Simulation summary

## ZrB2, (10-11) film, about 13 Å thick, with Ti for the outermost Zr
HSE06 results
calculated band gap E<sub>g</sub>: 0.00 eV

## (100)-oriented Si2 V3 surface [P4/mbm, #127], film 6.3 angstroms in thickness
PBEsol results
electronic density of states near the Fermi level (within about 0.2 eV): 1.151 states/eV per atom

## Sr2MnAsO6 [I4/m], neutral O vacancy (site 1 of 2), 40-atom cell
PBEsol results
net μ<sub>spin</sub> per cell: 18 μ_B
maximum atom-resolved spin moment: 3.666 μ_B

## (100)-oriented In1 N6 Sc2 Y3 surface [C2/m, #12], film 15.0 angstroms in thickness
HSE12 results
IP: 3.68 eV

## Mg3Ga [Cmcm]
HSE06 results
electronic density of states near the Fermi level (within about 0.4 eV): 0.259 states/eV per atom

## Os1 Ru1 Te4 [P2/m, #10], neutral Te<sub>Os</sub>, simulation box of 24 atoms
r2SCAN results
remark: doubtful: the moment doesn't fit the electron count, so bands are partly filled on this k-mesh
net μ<sub>spin</sub> per cell: 0.609 μ_B
maximum atom-resolved spin moment: 0.094 μ_B

## (100)-oriented Be1 Te4 Zn3 surface [I-42m, #121], film 11.9 angstroms in thickness
r2SCAN results
EA: 4.37 eV

## Al3 Cu1 Ru2 [P4/mmm, #123], neutral Al<sub>Cu</sub>, simulation box of 24 atoms
PBEsol results
average outward relaxation of the first-neighbor shell around the defect: 0.023 Å
largest atomic shift in the host crystal: 0.115 Å

## Ir1 P1 Te1 [Pca2<sub>1</sub>, #29], S<sub>P</sub>, 1/8 substitution
BLYP results
remark: doubtful: it includes the strain energy of another functional's geometry
energy of substitution: 1.10 eV

## (010)-oriented monoclinic FeAsO<sub>4</sub> surface [P2<sub>1</sub>/c, #14], film 12.2 angstroms in thickness
HSE06 results
remark: not the ground state
IP: 8.50 eV

## MoIr2Al8 [Immm], neutral O interstitial, 44-atom cell, from the pure elements
PBEsol results
formation energy: -2.94 eV

## Fe2 Mo1 Pt3 [P4/mmm, #123]
PET-OMat-S (machine-learned potential) results
incompressibility: 208 GPa

## TaRhNiCu [I-4m2], (100) surface, 7.6 Å film
WC results
calculated band gap E<sub>g</sub>: 0.00 eV

## Ca3 Si4 Zn2 [C2/m, #12]
r2SCAN+rVV10 results
enthalpy of formation: -0.52 eV atom⁻¹

## F8 Pd1 Pt1 [Imm2, #44]
SevenNet-0 (machine-learned potential) results
remark: doubtful: the cell and its end members may not have kept one structure
alloy formation enthalpy from the I41md parent compounds PdF<sub>4</sub> and PtF<sub>4</sub>: 4.061 meV atom⁻¹

## Al1 B2 N3 [Pm, #6]
M08-HX results
calculated width of the largest electronic gap close to E<sub>F</sub>: 7.240 eV
calculated occupied-unoccupied gap: 7.240 eV

## Bi2 In2 Sn1 [C2/m, #12], Tl<sub>In</sub> (2-fold site), 1/12 substitution
LDA results
remark: doubtful
electronic density of states near the Fermi level (within about 0.4 eV): 0.441 states/eV per atom

## (001)-oriented Cl4 Cu2 K1 Li1 surface [I222, #23], film 12.0 angstroms in thickness
rev-vdW-DF2 results
remark: doubtful: the result may owe much to the strain of another method's geometry
calculated minimum direct band gap: 2.220 eV

## C1 Sc4 Se3 [Cmmm, #65]
HISS results
Debye characteristic temperature from elastic data: 478.8 K

## Cd4 S3 Se2 Zn1 [C2, #5]
Stillinger-Weber (force field) results
isotropic shear modulus μ (Hill approximation): 37.05 GPa
Hill Young's modulus E<sub>H</sub>: 92.75 GPa
Γ-point frequency of the computational cell's topmost phonon branch: 420.3 cm⁻¹
alloy formation enthalpy from the I-4 parent compounds ZnCd<sub>4</sub>Se<sub>5</sub> and ZnCd<sub>4</sub>S<sub>5</sub>: 4.416 meV atom⁻¹
ν (Hill average): 0.252
polycrystalline P-wave velocity: 4.668 km s⁻¹

## Hf5 S1 Se8 Te1 [Cm, #8], freestanding sheet, 2 monolayers
vdW-DF-cx results
IP: 5.51 eV

## Ge1 Mn1 O5 Y1 [P-1, #2], neutral Va<sub>Y</sub>, simulation box of 32 atoms
r2SCAN+rVV10 results
calculated width of the largest electronic gap close to E<sub>F</sub>: 0.793 eV
calculated occupied-unoccupied gap: 0.000 eV

## ST12 Ge, Co<sub>Ge</sub> (site 1 of 2), 1/48 substitution
HSE06 results
energy of substitution: 2.53 eV

## S5 Te1 Zr3 [R3, #146]
r2SCAN+D3(BJ) results
electron band mass: 0.65 mₑ

## Ca2 Ru1 Zn3 [R-3m, #166], Na<sub>Ca</sub>, 1/8 substitution
HSE06 results
electronic density of states near the Fermi level (within about 0.4 eV): 0.350 states/eV per atom

## (100)-oriented Ge1 Pt1 Te1 surface [Pca2<sub>1</sub>, #29], film 12.5 angstroms in thickness
HSE06 results
remark: doubtful: it includes the strain energy of another functional's geometry
surface formation energy: 0.92 J m⁻²

## LaCrF6 [Fm-3m]
PBEsol+U results
isotropic shear modulus μ (Hill approximation): 30.14 GPa
Hill Young's modulus E<sub>H</sub>: 80.89 GPa
elastic stiffness constant C<sub>11</sub>: 221.3 GPa
elastic stiffness constant C<sub>12</sub>: 17.46 GPa
elastic stiffness constant C<sub>44</sub>: 8.97 GPa
maximum atom-resolved spin moment: 2.823 μ_B

## La1 Ni4 Si1 [Cmmm, #65], Zr<sub>La</sub>, 1/6 substitution
r2SCAN results
energy of substitution: -0.20 eV

## (010)-oriented C2 N2 Ti3 V1 surface [C2/m, #12], film 4.5 angstroms in thickness
HSE06 results
remark: doubtful: it includes the strain energy of another functional's geometry
surface formation energy: 3.21 J m⁻²

## wurtzite GaP, B<sub>Ga</sub>, 1/18 substitution
MACE-MPA-0 (machine-learned potential) results
energy of substitution: 1.53 eV

## Pd1 Rh1 Y2 [Fm-3m, #225]
r2SCAN results
a: 6.912 Å
ρ<sub>calc</sub>: 7.785 g cm⁻³
average distance from each atom to its closest neighbor: 2.993 Å
min. internuclear distance: 2.993 Å

## Cr4 Ta1 Ti1 [F-43m, #216], neutral Va<sub>Ti</sub>, simulation box of 24 atoms
r2SCAN results
average outward relaxation of the first-neighbor shell around the defect: -0.020 Å
largest atomic shift in the host crystal: 0.030 Å